Calculated properties

Within LDA, HfV₈MoW₂ (P3m1, No. 156) (remark: doubtful: it includes the strain energy of another functional's geometry) is found to have an energy of mixing from HfV8W3 and HfV8Mo3 in the P3m1 structure of 0.170 meV/atom.